Simulation summary

Crystal & Case & Theory & Result \\
\hline
vanadium–cadmium neutral-atom pair in isolation & lowest-energy spin-unrestricted solution found & scalar-relativistic r2SCAN & expectation value of S² (2 Å apart) 8.76; expectation value of S² (2.2 Å apart) 8.76; expectation value of S² (2.4 Å apart) 8.76; expectation value of S² (2.6 Å apart) 8.76 \\
magnesium–antimony neutral-atom pair in isolation & lowest-energy spin-unrestricted solution found & scalar-relativistic r2SCAN & expectation value of S² (1.2 Å apart) 0.76; expectation value of S² (1.3 Å apart) 0.76; expectation value of S² (1.4 Å apart) 0.76; expectation value of S² (1.5 Å apart) 0.76; expectation value of S² (1.6 Å apart) 0.78; expectation value of S² (1.8 Å apart) 0.78 \\